First-principles data

crystal, space group, functional, result
Sr2Ni3CuSn4, P-4m2, DFT-r2SCAN, Vzz(Sr) 1.67 ×10²¹ V/m²; EFG asymmetry parameter η at the Sr site 0.35; magnitude of CQ(Sr) 12.3 MHz; highest ν_NQR(Sr) 2.03 MHz; Vzz(Cu) 1.13 ×10²¹ V/m²; EFG asymmetry parameter η at the Cu site 0.00
Zr2Pd2Ga3, C2/m, DFT-r2SCAN, Vzz(Zr) 0.35 ×10²¹ V/m²; EFG asymmetry parameter η at the Zr site 0.88; magnitude of CQ(Zr) 1.50 MHz; highest ν_NQR(Zr) 0.403 MHz; Vzz(Pd) -4.79 ×10²¹ V/m²; EFG asymmetry parameter η at the Pd site 0.15
Ca2YPd2, P4/mbm, DFT-r2SCAN, Vzz(Pd) -8.80 ×10²¹ V/m²; EFG asymmetry parameter η at the Pd site 0.93; magnitude of CQ(Pd) 140 MHz; highest ν_NQR(Pd) 37.6 MHz
Pu2Pd2In, P4/mbm, DFT-r2SCAN, Vzz(Pd) 10.7 ×10²¹ V/m²; EFG asymmetry parameter η at the Pd site 0.66; magnitude of CQ(Pd) 171 MHz; highest ν_NQR(Pd) 48.0 MHz; Vzz(In) 7.60 ×10²¹ V/m²; EFG asymmetry parameter η at the In site 0.33
Zr2Ti4Ga3N3, C2/c, DFT-r2SCAN, Vzz(Zr) 1.26 ×10²¹ V/m²; EFG asymmetry parameter η at the Zr site 0.91; magnitude of CQ(Zr) 5.37 MHz; highest ν_NQR(Zr) 1.44 MHz
VRhIr4, Cmmm, DFT-r2SCAN, Vzz(V) 1.42 ×10²¹ V/m²; EFG asymmetry parameter η at the V site 0.48; magnitude of CQ(V) 1.78 MHz; highest ν_NQR(V) 0.372 MHz; Vzz(Rh) -2.49 ×10²¹ V/m²; EFG asymmetry parameter η at the Rh site 0.39
La2IrAgC, P4/mmm, DFT-r2SCAN, Vzz(C) -3.90 ×10²¹ V/m²; EFG asymmetry parameter η at the C site 0.00
Ba5HfN4F2, Amm2, DFT-r2SCAN, Vzz(Hf) 0.62 ×10²¹ V/m²; EFG asymmetry parameter η at the Hf site 0.59; magnitude of CQ(Hf) 50.5 MHz; highest ν_NQR(Hf) 10.4 MHz; Vzz(F) 0.24 ×10²¹ V/m²; EFG asymmetry parameter η at the F site 0.87
Y4BeI5, C2/m, r2SCAN+rVV10, Vzz(Be) 0.33 ×10²¹ V/m²; EFG asymmetry parameter η at the Be site 0.28; magnitude of CQ(Be) 0.424 MHz; highest ν_NQR(Be) 0.215 MHz
NiSc2NpO8, C2/m, r2SCAN+U, Vzz(Ni) 6.66 ×10²¹ V/m²; EFG asymmetry parameter η at the Ni site 0.15; magnitude of CQ(Ni) 26.1 MHz; highest ν_NQR(Ni) 13.1 MHz; Vzz(Sc) -2.84 ×10²¹ V/m²; EFG asymmetry parameter η at the Sc site 0.94
Sc3CO2, Immm, DFT-r2SCAN, Vzz(C) 0.43 ×10²¹ V/m²; EFG asymmetry parameter η at the C site 0.83; Vzz(O) 0.54 ×10²¹ V/m²; EFG asymmetry parameter η at the O site 0.72; magnitude of CQ(O) 0.336 MHz; highest ν_NQR(O) 0.093 MHz
TbAl2Si2, P-3m1, DFT-r2SCAN, Vzz(Al) -0.20 ×10²¹ V/m²; EFG asymmetry parameter η at the Al site 0.00; magnitude of CQ(Al) 0.703 MHz; highest ν_NQR(Al) 0.211 MHz; Vzz(Si) -0.51 ×10²¹ V/m²; EFG asymmetry parameter η at the Si site 0.00
In4I4Br, C2/m, r2SCAN+rVV10, Vzz(Br) -5.76 ×10²¹ V/m²; EFG asymmetry parameter η at the Br site 0.48; magnitude of CQ(Br) 43.0 MHz; highest ν_NQR(Br) 22.3 MHz
YSiB, P-6m2, DFT-r2SCAN, Vzz(Y) 3.35 ×10²¹ V/m²; EFG asymmetry parameter η at the Y site 0.00; Vzz(Si) -0.89 ×10²¹ V/m²; EFG asymmetry parameter η at the Si site 0.00; Vzz(B) 0.00 ×10²¹ V/m²
Ti4CuO2, Cmcm, DFT-r2SCAN, Vzz(Cu) 2.76 ×10²¹ V/m²; EFG asymmetry parameter η at the Cu site 0.75; magnitude of CQ(Cu) 14.7 MHz; highest ν_NQR(Cu) 8.00 MHz; Vzz(O) 1.69 ×10²¹ V/m²; EFG asymmetry parameter η at the O site 0.34
TaCrPd6, P4/mmm, DFT-r2SCAN, Vzz(Ta) -3.81 ×10²¹ V/m²; EFG asymmetry parameter η at the Ta site 0.00; magnitude of CQ(Ta) 292 MHz; highest ν_NQR(Ta) 62.5 MHz; Vzz(Cr) -1.97 ×10²¹ V/m²; EFG asymmetry parameter η at the Cr site 0.00
Ba3CaTe4, Cmmm, r2SCAN+rVV10, Vzz(Ca) 0.22 ×10²¹ V/m²; EFG asymmetry parameter η at the Ca site 0.22; magnitude of CQ(Ca) 0.221 MHz; highest ν_NQR(Ca) 0.047 MHz
LaNi2GaSb, P4/nmm, DFT-r2SCAN, Vzz(La) 1.20 ×10²¹ V/m²; EFG asymmetry parameter η at the La site 0.00; magnitude of CQ(La) 5.98 MHz; highest ν_NQR(La) 1.28 MHz; Vzz(Ga) -1.04 ×10²¹ V/m²; EFG asymmetry parameter η at the Ga site 0.00
La3Mg2SbO9, P21/c, DFT-r2SCAN, Vzz(Sb) 1.00 ×10²¹ V/m²; EFG asymmetry parameter η at the Sb site 0.53; magnitude of CQ(Sb) 13.1 MHz; highest ν_NQR(Sb) 3.76 MHz
Ba2PtIrO6, C2/m, DFT-r2SCAN, Vzz(Ba) -10.6 ×10²¹ V/m²; EFG asymmetry parameter η at the Ba site 0.54; magnitude of CQ(Ba) 60.6 MHz; highest ν_NQR(Ba) 31.7 MHz
Mg3CdSe4, P-43m, r2SCAN+rVV10, Vzz(Mg) -0.21 ×10²¹ V/m²; EFG asymmetry parameter η at the Mg site 0.00; magnitude of CQ(Mg) 1.00 MHz; highest ν_NQR(Mg) 0.300 MHz; Vzz(Cd) 0.00 ×10²¹ V/m²; Vzz(Se) 6.76 ×10²¹ V/m²
ScTiRu2, P4/mmm, DFT-r2SCAN, Vzz(Sc) -0.31 ×10²¹ V/m²; EFG asymmetry parameter η at the Sc site 0.00; magnitude of CQ(Sc) 1.67 MHz; highest ν_NQR(Sc) 0.358 MHz; Vzz(Ti) 0.16 ×10²¹ V/m²; EFG asymmetry parameter η at the Ti site 0.00
Hf4CoRh3, I4/mmm, DFT-r2SCAN, Vzz(Hf) 1.46 ×10²¹ V/m²; EFG asymmetry parameter η at the Hf site 0.95; magnitude of CQ(Hf) 119 MHz; highest ν_NQR(Hf) 23.0 MHz; Vzz(Co) -0.57 ×10²¹ V/m²; EFG asymmetry parameter η at the Co site 0.18
Na2CeInSe4, P2/m, r2SCAN+rVV10, Vzz(In) 2.29 ×10²¹ V/m²; EFG asymmetry parameter η at the In site 0.76; magnitude of CQ(In) 42.8 MHz; highest ν_NQR(In) 6.79 MHz
Sc3Pd2CuAl3, P-62m, DFT-r2SCAN, Vzz(Al) 1.30 ×10²¹ V/m²; EFG asymmetry parameter η at the Al site 0.80; magnitude of CQ(Al) 4.61 MHz; highest ν_NQR(Al) 1.26 MHz
BaMoO3(SeO3), P21/c, DFT-r2SCAN, Vzz(Ba) 4.55 ×10²¹ V/m²; EFG asymmetry parameter η at the Ba site 0.64; magnitude of CQ(Ba) 26.0 MHz; highest ν_NQR(Ba) 13.9 MHz; Vzz(Mo) 6.82 ×10²¹ V/m²; EFG asymmetry parameter η at the Mo site 0.46
Ag2AuSb, P4/mmm, DFT-r2SCAN, Vzz(Ag) 1.58 ×10²¹ V/m²; EFG asymmetry parameter η at the Ag site 0.71; Vzz(Sb) -7.43 ×10²¹ V/m²; EFG asymmetry parameter η at the Sb site 0.00; magnitude of CQ(Sb) 97.5 MHz; highest ν_NQR(Sb) 29.2 MHz
Ag5(SeO4)F2, Amm2, DFT-r2SCAN, Vzz(Se) 0.60 ×10²¹ V/m²; EFG asymmetry parameter η at the Se site 0.77; Vzz(F) 2.34 ×10²¹ V/m²; EFG asymmetry parameter η at the F site 0.86
AgCrP2Se6, C2, r2SCAN+rVV10, Vzz(P) -0.117 ×10²¹ V/m²; EFG asymmetry parameter η at the P site 0.98
K2Mn2(P2O7)F2, Pbcn, r2SCAN+U, Vzz(F) -3.39 ×10²¹ V/m²; EFG asymmetry parameter η at the F site 0.89
Ni3Au2Al2, R-3m, DFT-r2SCAN, Vzz(Al) 2.27 ×10²¹ V/m²; EFG asymmetry parameter η at the Al site 0.00; magnitude of CQ(Al) 8.06 MHz; highest ν_NQR(Al) 2.42 MHz
C10H9BrN4S, P-1, r2SCAN+rVV10, Vzz(S) 22.3 ×10²¹ V/m²; EFG asymmetry parameter η at the S site 0.50; magnitude of CQ(S) 37.5 MHz; highest ν_NQR(S) 19.5 MHz; Vzz(Br) 74.6 ×10²¹ V/m²; EFG asymmetry parameter η at the Br site 0.09